hybrid DFT (HSE06) predicts that RbInCl₂F₂ (P4/mmm) has a calculated direct band gap of 5.15 eV and a calculated band gap in the presence of spin-orbit coupling of 4.89 eV.

GW (G0W0 from r2SCAN) gives W2MoSe6 (P-6m2) a calculated direct band gap of 1.76 eV, a QP renormalization factor Z_VBM of 0.75, a CBM quasiparticle weight Z of 0.76, a calculated band gap in the presence of spin-orbit coupling of 1.40 eV and a calculated minimum direct band gap with spin-orbit coupling of 1.50 eV.

hybrid DFT (HSE06) gives KBaScF6 (P-31c) a calculated direct band gap of 8.81 eV and a calculated band gap in the presence of spin-orbit coupling of 8.81 eV.

hybrid DFT (HSE06) gives Ra₂CuPoO₆ (I4/mmm) a calculated direct band gap of 0.87 eV and a calculated band gap in the presence of spin-orbit coupling of 0.88 eV.

hybrid DFT (HSE06) predicts that SrY₂F₈ (C2/m) has a calculated direct band gap of 9.47 eV and a calculated band gap in the presence of spin-orbit coupling of 9.41 eV.

hybrid DFT (HSE06) gives K2HgF4 (Fdd2) a calculated direct band gap of 4.60 eV, a calculated band gap in the presence of spin-orbit coupling of 4.25 eV and a calculated minimum direct band gap with spin-orbit coupling of 4.51 eV.

DFT (r2SCAN) predicts that Sm(CN₂)Cl (P2₁/m) (remark: 4f levels left out) has a calculated direct band gap of 4.08 eV.

hybrid DFT (HSE06) gives Na₃CuCl₆ (R3̄m) a calculated direct band gap of 1.56 eV.

DFT (r2SCAN) predicts that Tl2CaHgF6 (P-1) has a calculated direct band gap of 3.53 eV and a calculated band gap in the presence of spin-orbit coupling of 3.45 eV.

hybrid DFT (HSE06) predicts that NpCl₃F (C2/m) has a calculated direct band gap of 3.13 eV.

DFT (r2SCAN) predicts that Na₂BaOsO₅ (Immm) has a calculated direct band gap of 0.37 eV and a calculated band gap in the presence of spin-orbit coupling of 0.22 eV.

hybrid DFT (HSE06) gives RbHIF7 (P-1) a calculated direct band gap of 6.50 eV, a calculated band gap in the presence of spin-orbit coupling of 6.10 eV and a calculated minimum direct band gap with spin-orbit coupling of 6.13 eV.

hybrid DFT (HSE06) predicts that Ca₄SbAsI₂ (P2/m) has a calculated direct band gap of 1.73 eV, a calculated band gap in the presence of spin-orbit coupling of 1.62 eV and a calculated minimum direct band gap with spin-orbit coupling of 1.64 eV.

hybrid DFT (HSE06) predicts that Sr4Nb2O9 (P1) has a calculated direct band gap of 4.59 eV and a calculated band gap in the presence of spin-orbit coupling of 4.59 eV.

r2SCAN+rVV10 gives Rb3AsS3 (P213) a calculated direct band gap of 2.88 eV.

r2SCAN+U predicts that K2NaV3F12 (R-3) has a calculated direct band gap of 1.75 eV.

hybrid DFT (HSE06) predicts that Ag2ZrS3 (C2/m) has a calculated direct band gap of 1.72 eV and a calculated band gap in the presence of spin-orbit coupling of 1.68 eV.

DFT (r2SCAN) gives ScSnO₂F (P4mm) a calculated direct band gap of 3.03 eV and a calculated band gap in the presence of spin-orbit coupling of 2.47 eV.

r2SCAN+U+rVV10 predicts that RbKFe₂I₈ (C2/m) has a calculated direct band gap of 1.50 eV and a calculated band gap in the presence of spin-orbit coupling of 1.35 eV.

hybrid DFT (HSE06) predicts that Ra₃Os₂O₉ (R3̄m) has a calculated direct band gap of 1.09 eV.

hybrid DFT (HSE06) gives C₄H₁₄Cl₄HgN₂ (P2₁/c) a calculated direct band gap of 3.46 eV, a calculated band gap in the presence of spin-orbit coupling of 3.34 eV and a calculated minimum direct band gap with spin-orbit coupling of 3.42 eV.

hybrid DFT (HSE06) gives K₂CaCu₂Br₆ (C2/m) a calculated direct band gap of 3.78 eV and a calculated band gap in the presence of spin-orbit coupling of 3.65 eV.

hybrid DFT (HSE06) gives C14H11DyN2O11 (P-1) (remark: 4f levels left out) a calculated direct band gap of 3.90 eV.

hybrid DFT (HSE06) gives Li₄I₂BrCl (Pmn2₁) a calculated direct band gap of 5.48 eV, a calculated band gap in the presence of spin-orbit coupling of 5.26 eV and a calculated minimum direct band gap with spin-orbit coupling of 5.26 eV.